First-principles data

When a zinc substitutional neighboring a gallium substitutional in diamond cubic Si (#227) (charge 0, spin 1/2, about Cs symmetry, nucleus: Si with 3 Si at 2.34 to 2.37 Å and 1 Ga at 2.38 Å, 4.53 Å from the atom with the most spin, mean of 2 alike) is calculated with r2SCAN on HSE06 geometries (remark: probably depends on the cell's size; the isotropic part lacks core polarization), the isotropic ²⁹Si hyperfine coupling a is -4.59 MHz and the axial ²⁹Si hyperfine coupling b (A∥ = a + 2b) is -2.82 MHz.